Computed values

ωB97M-V/SMD//B3LYP-D4 run on the aqueous cleavage of the Si-O bond of Si(CH2Cl)(OH)2-OSiH3 (a cluster model of a low-k film or a silane's monolayer) by HF with H3O⁺, 3 further explicit waters, etchant at 1 mol/L, its parts already together, associative path (remark: this method missed its lab check) finished: gas-phase electronic contribution to ΔG‡ at 25 °C = -27.0 kJ/mol, ΔΔG‡_solv (continuum model, 25 °C) = 19.6 kJ/mol, contribution of the zero-point energy change to the free energy of activation at 25 °C = 17.1 kJ/mol, thermal enthalpy contribution to ΔG‡ at 25 °C = -3.4 kJ/mol, −TΔ‡S (25 °C) = 62.0 kJ/mol